We ran HSE on V4Cr in No. 166 ([0001] axis strained uniaxially by -3%) and found that its density of states N(E) averaged over approximately EF ± 0.2 eV is 1.046 states/eV per atom. We ran HSEsol on MnReB8 in No. 10 (lattice parameters set to MnFeB8 values) and found that its density of states N(E) averaged over approximately EF ± 0.2 eV is 0.122 states/eV per atom, its spin polarisation in the vicinity of the Fermi level is -16.27 % and its largest atomic spin magnetic moment is 0.680 μB. We ran r2SCAN+SOC on Au4Pd4Ge in No. 139 and found that its density of states N(E) averaged over approximately EF ± 0.2 eV is 0.380 states/eV per atom. We ran vdW-DF-C09 on PdAgF4 in No. 12 and found that its density of states N(E) averaged over approximately EF ± 0.2 eV is 0.549 states/eV per atom. When Hf4N3 in No. 166 is calculated with WC, the density of states N(E) averaged over approximately EF ± 0.2 eV is 0.400 states/eV per atom. Experimentally, unstrained MnSn2 (I4/mcm) has an ordered moment of 2.33 μB (for Mn). When manganese distannide (MnSn2) in No. 140 ([001] axis strained uniaxially by +0.8%) is calculated with GGA-PBEsol, the density of states N(E) averaged over approximately EF ± 0.2 eV is 0.544 states/eV per atom, the spin polarisation in the vicinity of the Fermi level is -32.50 %, the largest atomic spin magnetic moment is 2.239 μB, the MAE per atom (> 0 for easy axis) is -0.152 meV atom⁻¹, the magnetocrystalline anisotropy constant K (K > 0 for an easy axis) is -1.294 MJ/m³ and the orbital magnetic moment μL of the most magnetic species is 0.035 μB. When La2CuAu3Sn4 in P-4m2 is calculated with GGA-PBEsol, the density of states N(E) averaged over approximately EF ± 0.2 eV is 0.391 states/eV per atom. We ran HISS on TiPd3Au2 in No. 65 and found that its density of states N(E) averaged over approximately EF ± 0.2 eV is 0.330 states/eV per atom. We ran OFR2 on TaSe2 in R-3m and found that its density of states N(E) averaged over approximately EF ± 0.2 eV is 0.560 states/eV per atom and its average Fermi velocity is 4.769 10⁵ m/s. We ran vdW-DF3-opt1 on Zr2TiS2Se4 in No. 156 (-2% (0001) biaxial strain) and found that its density of states N(E) averaged over approximately EF ± 0.2 eV is 0.191 states/eV per atom. When Mn5PtPdNi3 in No. 38 is calculated with HSE, the density of states N(E) averaged over approximately EF ± 0.2 eV is 0.194 states/eV per atom, the spin polarisation in the vicinity of the Fermi level is 26.25 % and the largest atomic spin magnetic moment is 4.149 μB. When HfPd3Si5 in Imm2 is calculated with AM05, the density of states N(E) averaged over approximately EF ± 0.2 eV is 0.370 states/eV per atom.